Simulation summary

HgGeSb2Te5 in P3m1, neutral O_i, 36-atom cell by rev-vdW-DF2 → max. displacement of host atoms 0.450 angstrom
Ge3N4 in I-43d, neutral F_i, 28-atom cell by PBE → max. displacement of host atoms 0.255 angstrom
rock-salt PbSe in Fm-3m, neutral Pb interstitial, 32-atom cell by PBEsol → max. displacement of host atoms 0.473 angstrom
Hf4SnGeSi2O16 in P-4m2, neutral O vacancy (site 3 of 4), 24-atom cell by PBE → max. displacement of host atoms 0.493 angstrom
Si3C in P3m1, neutral Si vacancy (site 1 of 9), 36-atom cell by PBE → max. displacement of host atoms 0.633 angstrom
TaNbC in P3m1, neutral Ta interstitial, 27-atom cell by r2SCAN → max. displacement of host atoms 0.271 angstrom
ordered Hf0.25Zr0.75O2 in I-42m, neutral Zr_i, 24-atom cell by PBEsol → max. displacement of host atoms 0.261 angstrom
Al4P2AsSb in P1, neutral Al interstitial, 32-atom cell by PBE → max. displacement of host atoms 0.197 angstrom
EuIn2As2 in P63/mmc, neutral In interstitial, 30-atom cell by PBEsol → max. displacement of host atoms 1.870 angstrom
ZrCuSiP in P4/nmm, neutral H interstitial, 32-atom cell by PBEsol → max. displacement of host atoms 0.142 angstrom
NaCuO in I4/mmm, neutral Cu_i, 36-atom cell by PBE → max. displacement of host atoms 0.144 angstrom
InScS3 in P63/mmc, neutral In interstitial, 30-atom cell by PBE → max. displacement of host atoms 1.299 angstrom
NaZnAs in P4/nmm, neutral O_i, 24-atom cell by r2SCAN → max. displacement of host atoms 0.532 angstrom
Ag5Pb2O6 in P-31m, neutral H_i, 26-atom cell by PBE → max. displacement of host atoms 0.713 angstrom
Sn2GeSSe5 in P1, neutral Cu_i, 36-atom cell by PBE+D3(BJ) → max. displacement of host atoms 0.270 angstrom
Mg2MnB6 in C2/m, neutral H_i, 27-atom cell by PBEsol → max. displacement of host atoms 0.117 angstrom
ordered Al0.25Ga0.75Sb in P-43m, neutral Al_i, 32-atom cell by PBE → max. displacement of host atoms 0.147 angstrom
ordered Ga0.2Al0.8 in P-1, neutral B_i, 35-atom cell by PBEsol → max. displacement of host atoms 0.147 angstrom
Si4N4SeO in Cm, neutral N_i, 30-atom cell by PBEsol → max. displacement of host atoms 0.463 angstrom
ZrSi5N8 in I-4, neutral O_i, 28-atom cell by LDA → max. displacement of host atoms 0.492 angstrom
SnSi13 in Cm, neutral Si_i, 42-atom cell by PBEsol → max. displacement of host atoms 1.286 angstrom
Zr6Co4GeSi5 in Cm, neutral Si interstitial, 48-atom cell by PBEsol → max. displacement of host atoms 0.501 angstrom
andalusite (Al2SiO5), neutral O_i, 32-atom cell by PBE → max. displacement of host atoms 0.294 angstrom
tetragonal SrTiO3 in I4/mcm, neutral Li_i, 40-atom cell by PBEsol → max. displacement of host atoms 0.343 angstrom
LiAlO2 in P41212, neutral Al_i, 32-atom cell by PBEsol → max. displacement of host atoms 2.755 angstrom
LaYSi in I4/mmm, neutral Si_i, 30-atom cell by PBEsol → max. displacement of host atoms 1.714 angstrom
tetragonal LaC2 in I4/mmm, neutral O_i, 24-atom cell by r2SCAN → max. displacement of host atoms 0.328 angstrom
In4GaAlAs6 in P1, neutral Al_i, 24-atom cell by LDA → max. displacement of host atoms 2.726 angstrom
Ag, neutral N_i, 27-atom cell by PBEsol → max. displacement of host atoms 0.125 angstrom
NbWTe4 in P-6m2, neutral H_i, 24-atom cell by rev-vdW-DF2 → max. displacement of host atoms 0.110 angstrom
ordered MgSn0.5Ge0.5O3 in R3, neutral Ge_i, 40-atom cell by PBE → max. displacement of host atoms 0.688 angstrom
Sb2SeTe2 in R3m, neutral Li interstitial, 35-atom cell by PBE+D3(BJ) → max. displacement of host atoms 0.315 angstrom